{"formula": "ScAlN2", "sg": "R3m", "case": "C substituting for N (next to 3 Al and 1 Sc), 1 in 14", "xc": "DFT (LDA)", "net spin magnetic moment per cell [Bohr magnetons]": 1, "maximum site-projected spin moment [Bohr magnetons]": 0.443}
{"formula": "Ga3P2As(010)", "sg": "Cm", "case": "5.8 Å slab", "xc": "DFT (LDA)", "remark": "doubtful: it includes the strain energy of another functional's geometry", "E_surf [J/m2]": 0.94}